r2SCAN+rVV10 predicts that a Br atom (bonded to Ga; one of 3 alike) of gaseous gallium tribromide (GaBr3) (molecule in isolation) has a bond distance R(Br–Ga) of 2.25 Å.